{"compound": "(100) silicon with a 2×1 dimer reconstruction and every dimer atom singly F-terminated", "system": "etch step (*Si)SiF3 + Br2(g) → *SiBr + SiBrF3(g) (Br2 breaking the last Si-Si back bond; once the site has reacted with 2 F2), supercell cross-section 1.18 nm²", "method": "r²SCAN+rVV10", "remark": "may include the relief of strain in an etched pit", "dipole moment change Δμz per cell (z pointing out of the surface, after minus before the step, any volatile product removed) [e Å]": 0.08}